O3 Sb2 (P-3m1) by DFT (PBEsol) → density 6.989 g/cm³, mean distance to the nearest neighbour 2.255 Å, lattice constant a 3.775 Å, lattice constant c 5.613 Å, mean distance from the Sb site to its 7 nearest neighbours 2.396 Å; vs experiment: O3 Sb2 (phase not stated): density = 5.67 g/cm³ (powder, white pigment, printed as relative density)
Au1 Bi1 Sn2 (P-3m1) by DFT (PBEsol) → density 9.892 g/cm³, mean distance to the nearest neighbour 2.929 Å, lattice constant a 4.404 Å, lattice constant c 6.430 Å, mean distance from the Bi site to its 8 nearest neighbours 3.213 Å
Ba1 Pt2 Se3 (P41212) by DFT (PBE) → density 7.571 g/cm³, mean distance to the nearest neighbour 2.610 Å, lattice constant a 7.167 Å, lattice constant c 13.06 Å, mean distance from the Se site to its first shell of neighbours 2.454 Å
NaCl-type NiC by DFT (PBE) → density 6.976 g/cm³, mean distance to the nearest neighbour 2.034 Å, lattice constant a 4.068 Å, mean distance from the Ni site to its 6 nearest neighbours 2.034 Å
ordered Ge0.2Sn0.8S (I4/mmm) by DFT (PBEsol) → density 5.141 g/cm³, mean distance to the nearest neighbour 2.732 Å, lattice constant a 4.010 Å, lattice constant c 28.43 Å, mean distance from the Ge site to its 6 nearest neighbours 2.776 Å
Ba1 O6 Ru2 Sr1 (Fm-3m), -1.5% isotropic strain within the (001) plane by DFT (PBE) → density 6.887 g/cm³, mean distance to the nearest neighbour 2.147 Å, shortest distance from Ru to its first shell of neighbours 1.973 Å, longest distance from Ru to its first shell of neighbours 2.025 Å, strain normal to the (001) plane 1.109 %
Al2 Rh1 (P4/mmm) by DFT (PBEsol) → density 5.241 g/cm³, mean distance to the nearest neighbour 2.530 Å, lattice constant a 4.229 Å, lattice constant c 2.779 Å, mean distance from the Rh site to its 10 nearest neighbours 2.580 Å
ordered In0.5Al0.5Sb (P-4m2) by DFT (PBEsol) → density 5.026 g/cm³, mean distance to the nearest neighbour 2.716 Å, lattice constant a 4.487 Å, lattice constant c 6.323 Å, shortest distance from In to another atom 2.805 Å
Ge5 Hf1 N8 (Pm) by DFT (PBEsol) → density 5.865 g/cm³, mean distance to the nearest neighbour 1.859 Å, lattice constant a 8.100 Å, lattice constant b 3.147 Å, lattice constant c 8.176 Å, β of the conventional cell 117.4 °
TiSiO4 (I-4) by DFT (PBE) → density 1.850 g/cm³, mean distance to the nearest neighbour 1.662 Å, lattice constant a 5.622 Å, lattice constant c 7.951 Å, mean distance from the Ti site to its 4 nearest neighbours 1.810 Å
Co3 Pt1 Si4 (Amm2) by DFT (PBEsol) → density 8.553 g/cm³, mean distance to the nearest neighbour 2.334 Å, lattice constant a 3.428 Å, lattice constant b 5.662 Å, lattice constant c 9.687 Å, mean distance from the Co site to its first shell of neighbours 2.505 Å
Mn1 Ru3 (Pmmm) by DFT (PBE) → density 11.15 g/cm³, mean distance to the nearest neighbour 2.624 Å, lattice constant a 2.675 Å, lattice constant b 3.749 Å, lattice constant c 5.319 Å, mean distance from the Ru site to its 8 nearest neighbours 2.657 Å